Computed values

Task: estimate the PET-OMAD-S (machine-learned potential) result for Ta2V3W (space group R-3m).
Answer: bulk modulus 200 GPa

Task: estimate the PET-OMAD-S (machine-learned potential) result for NbWSi2C4 (space group P3m1).
Answer: bulk modulus 213 GPa

Q: What does DFT (r2SCAN) give for Sc4PtAu2Ga (space group R-3m)?
A: The bulk modulus is 114 GPa.

Q: What does MACE-MPA-0 (machine-learned potential) give for Ti5Cu6Al (space group Immm)?
A: The bulk modulus is 118 GPa.